Simulation summary

| formula | symmetry | system | theory | result |
|---|---|---|---|---|
| BrCl7Mo2O2 | P1, no. 1 | - | HSE06+D3(BJ) | theoretical band-gap energy 1.93 eV |
| Hf2TaSe4Te2 | P3m1 | +0.5% uniaxial strain along [1-100] | r2SCAN+D3(BJ) | lowest q = 0 optical phonon frequency ν_opt (minus sign if imaginary) 17.66 cm-1 |